Compound  Case  Method  Remark  min E_seg vs. substitutional solute in bulk Mo (E_seg < 0: segregation favored) [eV]
Cl at the Σ9 symmetric tilt boundary with GB plane (221) and tilt axis [1-10] in bcc Mo  0.89 nm² per solute atom  r2SCAN  this method missed its lab check  -2.37